Si2CGe (space group Pmc21) by r²SCAN => density of states within about 0.4 eV of the Fermi level 0.067 states/eV per atom
triclinic ordered Mg0.2Zn0.4Hg0.4Se0.4Te0.6 (space group No. 1) by PET-MAD-S 1.6+D3(BJ) (machine-learned potential) => shear modulus (Hill average) 17.33 GPa, Young's modulus (Hill average) 46.26 GPa, highest zone-centre vibration of the computed cell 285.6 cm⁻¹, Poisson's ratio (Hill average) 0.335, longitudinal speed of sound in a polycrystal 3.347 km/s, transverse speed of sound in a polycrystal 1.667 km/s
GaN, nickel at the gallium position (Ni_Ga), 1 in 18 by r²SCAN => net spin moment of the cell 3 μB, largest spin moment on one atom 1.765 μB
Fe2Ga2S5, sheet by TM (remark: doubtful: the cells may be in different spin or electronic states, so their differences needn't come from the stated change) => density of states within about 0.4 eV of the Fermi level 0.239 states/eV per atom
tetragonal Ti2WGe2 (space group No. 127), neutral interstitial hydrogen (H_i), 30-atom cell, from the pure elements by GGA-PBEsol => formation energy -0.5 eV
hexagonal La7Rh3 (space group No. 186), cobalt at the rhodium position (Co_Rh), 1 in 12 by PET-OMat-S (machine-learned potential) => substitution energy 1.4 eV
hexagonal BaHSI (space group No. 186), neutral interstitial oxygen (O_i), 32-atom cell by HSE => largest shift of a host atom 0.682 Å
rhombohedral Ge7Si6C3 (space group No. 160) by r²SCAN (remark: doubtful: it includes the strain energy of another functional's geometry) => formation energy 0.4 eV/atom
orthorhombic Sc3CAs (space group No. 63), lanthanum at the scandium position (La_Sc) (14-fold site), 16.7% La by optPBE-vdW => density of states within about 0.4 eV of the Fermi level 0.812 states/eV per atom
monoclinic InAu5Sb2 (space group No. 11), cadmium at the indium position (Cd_In), 1 in 4 by r²SCAN => lattice constant a 4.890 Å, lattice constant b 12.39 Å, lattice constant c 5.887 Å, mean distance from the doped site to its 3 nearest neighbours 2.835 Å, change in volume per atom -0.229 %
(010) monoclinic MgCd2O3 surface (space group No. 9), 10.4 Å film by HSE => calculated smallest direct gap 2.421 eV
cubic TaCo7 (space group No. 225) by r²SCAN => density of states within about 0.4 eV of the Fermi level 0.753 states/eV per atom, spin polarisation near the Fermi level -69.48 %, largest spin moment on one atom 2.086 μB
tetragonal Cu2MoTe4 (space group No. 82), neutral missing tellurium atom (v_Te), 35-atom cell, from the pure elements by WC (remark: doubtful: it includes the strain energy of another functional's geometry) => formation energy 2.6 eV
(10-10) trigonal CsK2At3 surface (space group No. 164), 18.1 Å film by HISS (remark: doubtful: it includes the strain energy of another functional's geometry) => surface energy 0.2 J/m2
rhombohedral InTeS2 (space group No. 166) by GGA-PBEsol => formation energy -0.3 eV/atom
(11-20) rhombohedral TaNb2C2 surface (space group No. 166), 4.7 Å film by GGA-PBEsol => density of states within about 0.2 eV of the Fermi level 0.789 states/eV per atom